Calculations on orthorhombic InSc3B4 (Pmmm) with r2SCAN meta-GGA yield an incompressibility of 132 GPa.